Calculated properties

| crystal | space group | system | functional | theoretical energy gap [eV] |
|---|---|---|---|---|
| triclinic VTcO6 | P1, no. 1 | - | HSE | 1.87 |
| tetragonal LiIrPtIn4 | P4/mmm, no. 123 | - | r²SCAN | 0.00 |
| Tc2C | P-3m1 | - | r²SCAN+rVV10 | 0.00 |
| Na2LiAuTe2 | C2/c | - | G0W0 with spin-orbit coupling | 3.15 |
| monoclinic potassium selenocyanate (KSeCN) | P21/c, no. 14 | start: r²SCAN | GW (G0W0 from r²SCAN) | 6.60 |
| YAsS | Pnma | - | HSE | 0.00 |
| tetragonal RbTl2F3 | I4/mmm, no. 139 | - | r²SCAN+rVV10 | 3.02 |
| Li3AlW2O9 | P3c1 | - | HSE | 4.40 |
| rhombohedral Li2TiWO6 | R3, no. 146 | - | HSE | 4.48 |
| InI | Cmcm | - | HSE | 1.68 |
| rhombohedral Tl3(HPO3)(OH) | R3, no. 146 | - | HSE | 3.24 |
| monoclinic sodium yttrium pyrophosphate (NaYP2O7) | P21, no. 4 | - | r²SCAN | 6.14 |
| VCoB2 | Pnma | - | r²SCAN | 0.00 |
| trigonal YGaSeO6 | P312, no. 149 | - | HSE | 4.76 |
| monoclinic Ba(N3)Cl | P21/m, no. 11 | - | HSE | 5.36 |
| trigonal Ag3BrCl2 | P-3m1, no. 164 | - | r²SCAN | 1.36 |